Crystal	Space group	Theory	Mean nearest-neighbour (NN) distance of cadmium for a coordination number of 14 [Å]
Zn3Sc6Cd2Mg	Cmmm, No. 65	DFT (r2SCAN)	3.233